Simulation summary

## Zn2SnO4 (P4122) doped with 1.5×10^21 cm^-3 Ti on Zn sites (6.25% substitution), ordered neutral dopants, site CN = 6 (O neighbors), undoped-host lattice (r2SCAN), site sym. 2, w/o SOC
r2SCAN meta-GGA results
remark: not checked against measurements
M_rms·V_cell for dopant scattering of electrons (q = 0.81 Å⁻¹, states 1.69 eV from Ec): 13 eV Å³

## cyclic adsorbate cyclo[C(CH2CH3)CH2CH2CH2CH] on a Rh(100) slab
RPBE//rev-vdW-DF2 results
remark: the same calculation in rev-vdW-DF2 missed its lab check
adsorption energy, with more negative values meaning stronger binding: 0.18 eV
formation energy relative to CH4(g) and H2(g): 6.97 eV

## ZrB2 [P6/mmm], O trapped at a vacancy of B
r2SCAN+rVV10 on rescaled r2SCAN geometries results
remark: not checked against measurements
common logarithm of the vacancy content per matrix atom that puts half of the O in O–vacancy complexes at 100 °C: -43.2
common logarithm of the vacancy content per matrix atom that puts half of the O in O–vacancy complexes at 400 °C: -24.2
common logarithm of the vacancy content per matrix atom that puts half of the O in O–vacancy complexes at 800 °C: -15.3

## ordered GeSe0.25S0.75 [#2], Ge-site Ca, ordered-alloy cell, site 2i, S coordination number 3, mean interatomic distance to these S atoms 2.44 Å
HSE06 hybrid DFT results
sole stable charge state: 0.00 e